Simulation summary

PET-MAD-S 1.6 (machine-learned potential) gives an ultrathin sheet of InS an in-plane ⟨Y$_{2D}$⟩ of 56.02 N/m.

DFT (PBEsol) gives NaPd2O3 (R-3m) a cell volume per atom of 14.5 A^3/atom.

r2SCAN meta-GGA gives Ag$_7$Cd (Cmmm) ((010) biaxial strain, ε = +2%) a DOS within ~0.2 eV of E$_F$ of 0.248 states/eV per atom.

r²SCAN+rVV10 gives WO3 (P4/nmm) (+0.75% uniaxial strain along [001]) (remark: doubtful) a CBM effective mass of 0.26 m_e. In experiments on unstrained WO3 (P21/c), the electron mass is 0.9 m_e (298 K, approximate value).